Simulation summary

* HfZrTiS6 (R3, #146): SCAN+rVV10 mean electron effective mass 0.70 m_e
* Na2PbCdCl6 (R3, #146): DFT-r2SCAN mean electron effective mass 0.86 m_e
* SrZnPtO4 (P2/m, #10): OFR2 mean electron effective mass 1.18 m_e
* LiTiRhPb (F-43m): rSCAN (remark: doubtful) mean electron effective mass 4.67 m_e
* CaZrRhAl (F-43m): mBJ (remark: doubtful) mean electron effective mass 0.26 m_e
* Rb4Ta3NbO12 (Im-3m, #229): DFT-r2SCAN mean electron effective mass 0.43 m_e
* BTaO4 (F-43m): LDA+U (remark: doubtful) mean electron effective mass 5.86 m_e
* CsLuGaF7 (Amm2, #38): SOGGA mean electron effective mass 0.60 m_e
* In3Ga3PAs5 (Pmm2, #25): r2SCAN+SOC mean electron effective mass 0.03 m_e
* KPH2 (Imm2): SOGGA mean electron effective mass 0.60 m_e
* MgLu2HfO6 (R-3, #148): r2SCAN-L mean electron effective mass 0.49 m_e
* MgCdZn2S4 (Cm, #8): optB86b-vdW mean electron effective mass 0.18 m_e
* CuGa3As2Te2 (P-4m2, #115): DFT-r2SCAN mean electron effective mass 0.04 m_e
* CsHg2GaSe4 (I222): DFT-PBEsol mean electron effective mass 0.24 m_e
* Pb3ZnSe2Te2 (Amm2, #38): DFT-PBEsol (remark: doubtful) mean electron effective mass 0.16 m_e
* Mg5CdZn2O8 (P4/mmm): LMBJ mean electron effective mass 0.46 m_e